Simulation summary

C8H4Cr2Te8P2 (Cmce) by mBEEF (remark: doubtful: it includes the strain energy of another functional's geometry) => enthalpy of formation 0.5 eV per atom
Cd3Zn3S4Se2 (C2/m) by PBEsol+D3 => enthalpy of formation -0.7 eV per atom
Ta5Mo3 (P4/mmm) by HSE => enthalpy of formation -0.2 eV per atom
Ta4RhSn (I422) by LDA => enthalpy of formation 0.0 eV per atom
RbIrSbO6 (P312) by r²SCAN => enthalpy of formation -1.3 eV per atom
Ta3CrW2C3 (P3m1) by MACE-MPA-0 (machine-learned potential) => enthalpy of formation -0.3 eV per atom
CaPdAgSi2 (I-4m2) by rMS-RPBEl => enthalpy of formation -0.5 eV per atom
SrCuTe2 (Cmcm) by WC (remark: doubtful: it includes the strain energy of another functional's geometry) => enthalpy of formation -0.7 eV per atom
MgZnAl4Se8 (R3m) by GGA-PBEsol => enthalpy of formation -0.8 eV per atom
copper vanadium selenide (Imm2) by MACE-MPA-0 (machine-learned potential) => enthalpy of formation -0.4 eV per atom
TlNiRhCl6 (P-31m) by vdW-DF-cx (remark: doubtful: it includes the strain energy of another functional's geometry) => enthalpy of formation -1.0 eV per atom
Sn3Pb2Si3 (P3m1) by GGA-PBEsol => enthalpy of formation 0.3 eV per atom
Cs2KInF4 (Cm) by AM05 (remark: doubtful: it includes the strain energy of another functional's geometry) => enthalpy of formation -2.4 eV per atom
BaCuGa2 (Cmcm) by r²SCAN+SOC => enthalpy of formation -0.4 eV per atom
HfZrAg (P4/nmm) by r²SCAN => enthalpy of formation -0.1 eV per atom
In7P3AsSb3 (Imm2) by r²SCAN (remark: doubtful: it includes the strain energy of another functional's geometry) => enthalpy of formation 0.0 eV per atom
SiSeS (P4/mbm) by HSE => enthalpy of formation 0.3 eV per atom
Sc2Fe2Al (Immm) by HSE (remark: doubtful) => enthalpy of formation -0.1 eV per atom
Ba2SnAl (R3m) by TM (remark: doubtful: it includes the strain energy of another functional's geometry) => enthalpy of formation -0.4 eV per atom
In5N3As2 (C2) by r²SCAN => enthalpy of formation -0.1 eV per atom
YMn2B6 (Immm) by BLYP (remark: doubtful: it includes the strain energy of another functional's geometry) => enthalpy of formation -0.5 eV per atom
Mo3Zn (Pm-3n) by LDA => enthalpy of formation 0.0 eV per atom
W2V2CN3 (Cmmm) by BLYP (remark: doubtful: it includes the strain energy of another functional's geometry) => enthalpy of formation -0.2 eV per atom
Ba2PtPdSn4 (Amm2) by r²SCAN+rVV10 (remark: doubtful: it includes the strain energy of another functional's geometry) => enthalpy of formation -0.8 eV per atom